- surface step AlH(CH3)2(ads) → AlH(CH3)(ads) + CH3(ads) on Al/Sc-terminated Al3Sc(111) with a preadsorbed Br coverage of 8.6 nm⁻², slab cell with a surface area of 1.16 nm²: r2SCAN+rVV10//rev-vdW-DF2 (remark: the same calculation in rev-vdW-DF2 missed its lab check on clean surfaces' barriers; an adsorbed state may be short-lived; no saddle, and the path may rise further) energy of the proposed path's top above the separately adsorbed products 1.05 eV